Computed values

r2SCAN run on Ga4ZnMgO8 (F-43m) finished: CBM effective mass = 0.28 mₑ